Q: What does r2SCAN+D4 give for HgSiH4 [P21/m]?
A: The lattice energy is 54.2 kJ mol⁻¹.

Q: What does r2SCAN give for ruthenium rhodium silicide (Ru3Rh2Si5) [P4/mmm]?
A: The ΔHf is -0.6 eV atom⁻¹.